{"formula": "clean Si(001) 2×1", "case": "reaction GeH2(g) → GeH2* (addition to dangling bonds; the Ge atom bridges the two sites) at neighbouring atoms of two dimers in one row (bare Si and bare Si), lateral cell area of 2.36 nm²", "xc": "r²SCAN+rVV10", "remark": "this method missed its lab check on barriers; a barrierless path may exist; a lower path may exist; a state with two lone dangling bonds may have a lower, spin-polarized form", "activation barrier (from the adsorbed state) [eV]": 1.01, "transition-state energy (relative to the separated reactants) [eV]": -2.10, "reverse barrier [eV]": 1.02}
{"formula": "α-cristobalite SiO2(101) with 4.9 single silanols per nm²", "case": "reaction O-Zr(C5H5)(NMe2)2* + O3 → O-Zr(NMe2)2(C5H5O3)* (oxidant's insertion; following O-H* + ZrCp(NMe2)3 → O-Zr(C5H5)(NMe2)2* + HNMe2; the grafted Zr is bonded to one O of the surface), 1.63 nm² cell", "xc": "rev-vdW-DF2//r²SCAN+rVV10", "remark": "not checked against measurements; an electron probably moves on adsorption; one determinant describes ozone poorly; the surface has already gained unpaired spins", "activation barrier (from the adsorbed state) [eV]": 0.49}